Computed values

| Formula | System | Functional | Remark | Solution energy per calcium atom from rock-salt CaO, releasing monoclinic HfO2 [eV per Ca] | Size of the change in the vacuum-level discontinuity caused by doping [eV] |
|---|---|---|---|---|---|
| free-standing (100) slab of polar orthorhombic (Pca21) HfO2 with 6 cation layers | polar axis c, 1×2 cell, bare, doped with 1 Ca for Hf and 1 O vacancy per 51 Å² cell, dopants in the middle layers | LDA on r2SCAN+rVV10 geometries | not checked against measurements; the doped film is only metastable; includes a rearrangement of a face | 1.127 | 0.47 |